Computed values

Compound, Symmetry, Theory, Remark, Highest-frequency Γ mode without LO–TO splitting [1/cm]
ordered Cd0.8Hg0.2S0.6Se0.4, "Imm2, #44", Stillinger-Weber (force field), without LO-TO splitting, 360